First-principles data

host Al-O bond close to the interface of an amorphous Al2O3 film on amorphous InGaZn4O7, 1.3 Å into the amorphous Al2O3 from interface 2, total charge 0, reaction: among the atoms of Al-O + HF, a step that breaks Ga-O, In-O, Zn-F, Zn-O, O-Al, O-H, Al-O and Al-O and forms In-O, Zn-O, O-Al, O-H, O-Al, Al-O, Al-F and Al-F by r²SCAN + harmonic transition-state theory (remark: one path at one site in one model; a more direct path may be much lower; more than one step, with one saddle converged; only H's modes are counted, with one too many at the saddle; no tunnelling; not checked against measurements) => H/D KIE for the forward step at 125 °C 0.9, H/D KIE for the forward step at 400 °C 0.9, k_r,H/k_r,D at 125 °C 1.1, k_r,H/k_r,D at 400 °C 1.0
W(001)/Hf0.5Zr0.5O2 (orthorhombic)/W(001) + 6.0 O/nm², O atom (bonded to 1 W at 2.05 Å and 2 Zr at 2.14 to 2.19 Å; 2.6 Å from the defect's centre; 2.0 Å into the orthorhombic Hf0.5Zr0.5O2 from the electrode's outer plane that the polarization points towards) at H on O's site (1.1 Å outside the electrode's outer plane that the polarization points towards) in a stack by LAK ΔSCF on r²SCAN geometries (remark: atoms' shifts narrowly missed their lab check; one small model of the interface; the stack has a lower, rebuilt form; includes a wider rearrangement of the stack; the shift's zero is unsure by a few tenths of an eV) => core-level O 1s binding-energy shift (relative to the mean line 3 to 5.5 Å from the metal in the orthorhombic Hf0.5Zr0.5O2 without the defect) -0.29 eV
(allyl)(cyclopentadienyl)palladium adsorbed on α-cristobalite SiO2(101) with 4.9 single silanols per nm², non-dissociative adsorption, θ = 0.61 nm⁻² by r²SCAN+rVV10 => energy cost of deforming the surface to its adsorbed geometry 0.16 eV, ΔE_def of the adsorbate 0.02 eV, interaction energy of the deformed adsorbate and surface -0.99 eV, nonlocal vdW term of the adsorption energy -0.40 eV
Zn solute atom at the Σ9 (114) symmetric tilt grain boundary about the [1-10] axis in body-centred cubic Mo, one solute per 0.84 nm² of boundary area by PBEsol (remark: the same calculation in r2SCAN missed its lab check) => min E_seg vs. substitutional solute in bulk Mo (E_seg < 0: segregation favored) -0.66 eV
Y in place of Hf paired with a vacancy of O at the 180° domain wall on (100) in polar orthorhombic (Pca21) Hf0.5Zr0.5O2, with the tetragonal pattern reversed and the polar layers in register, cations ordered in planes that alternate along c, charge +1, defect at (0, 0, 0) and (-0.25, -0.25, 0.25) of the non-polar parent's cell, 3-fold O site, one defect per 51 Å² of wall by r²SCAN+rVV10 => min. Y bond length (most stable DW site) 2.16 Å, Bader atomic charge of Y in the minimum-energy configuration at the domain wall 2.23 e, shortest Y bond length in the preferred domain 2.18 Å, Bader charge on Y in the energetically favoured domain 2.22 e
InGaZnO4 in the amorphous phase, O atom (bonded to 1 In and 2 Ga; 3.26 Å from the defect) at an O vacancy (charge 0; the missing O was bonded to 2 Ga and 1 Zn; nearest metals Ga at 2.3 Å, Zn at 2.7 Å, Ga at 3.1 Å, Ga at 3.2 Å and Zn at 3.5 Å) by LAK on r²SCAN geometries (remark: such values missed their lab check; a learned potential made the glass; includes a lasting rearrangement of the glass) => C_Q(¹⁷O) 3.80 MHz
Si (silicon), Fe-H pair (Fe_i–H_i), charge 0, spin 3/2, about Cs symmetry, nucleus: Si with 4 Si at 2.36 to 2.39 Å and 1 Fe at 2.88 Å, 2.88 Å from the atom with the most spin, mean of 2 alike by PBEsol on HSE06 geometries => ∫(ρ↑ − ρ↓) dV over the atom's Voronoi cell 0.011 electrons
neutral Mo atom interacting with a neutral In atom in vacuum, lowest electronic state found, unrestricted calculation by scalar-relativistic r²SCAN => number of spin-up minus spin-down electrons with the atoms 0.8 Å apart 1, number of spin-up minus spin-down electrons with the atoms 0.9 Å apart 1, number of spin-up minus spin-down electrons with the atoms 1 Å apart 1, number of spin-up minus spin-down electrons with the atoms 1.1 Å apart 1, number of spin-up minus spin-down electrons with the atoms 1.2 Å apart 1, number of spin-up minus spin-down electrons with the atoms 1.3 Å apart 1
WSi2 [I4/mmm], free-standing 0.59 nm thick (101) film, 6 atomic layers, both faces Si-terminated and cut 0.99 Å above the next W layer by r2SCAN (remark: not checked against measurements) => excess energy with respect to bulk at 0 K 0.662 eV atom⁻¹, effective surface energy γ_eff at 0 K (excess energy per nominal area) 2.35 J/m2
Cu [Fm-3m], free-standing 1.86 nm thick (111) film, 9 atomic layers, with 9 N atoms/nm² adsorbed in an ordered layer on the top face by RPBE on rescaled r²SCAN geometries (remark: this method missed its lab check on elements' work functions) => average work function of the top and bottom surfaces 5.46 eV
Ta-doped 2H-MoTe2 (P63/mmc, 12.5% of Mo sites substituted, 1.6×10²¹ cm⁻³), layered bulk, periodic dopants (q = 0), undoped r2SCAN+rVV10 cell, w/o SOC by HSE06 on r²SCAN+rVV10 geometries (remark: not checked against measurements; the band is ill-defined at some k-points) => spectral weight of the unfolded band at the Fermi surface 71 %, Ta band character at E_F 10 %, band weight on replaced host atom (undoped, at FS) 9.9 %
extra Sb atom in OSG (SiCOH) with a methyl group on every Si, Fermi level in the centre of the gap by DD-PBE0 on r²SCAN geometries (remark: not checked against measurements; the glass is a bond-switching model) => energetically favored charge state 0.00 e